Simulation summary

Compound  Space group  Case  Theory  Remark  Result  measured
tetragonal Cd3S4Sn  P4/mmm, tetragonal  -  DFT-LDA  doubtful  D(E) averaged from about 0.2 eV below to about 0.2 eV above E_F 0.129 states/eV per atom  -
monoclinic S8Sn2VW  C2/m, monoclinic  -  r²SCAN  -  D(E) averaged from about 0.4 eV below to about 0.4 eV above E_F 0.460 states/eV per atom  -
hexagonal HfN  P6_3/mmc, hexagonal  -  GGA-PBEsol  doubtful  formation energy -1.9 eV atom⁻¹  HfN (B1, Fm-3m): formation enthalpy -88.2 kcal/mol (298 K)
anatase O2Ti  -  biaxially strained by -3% in the (110) plane  GGA-PBEsol  -  lowest zone-centre optic mode frequency (negative when imaginary) 133.9 cm⁻¹  -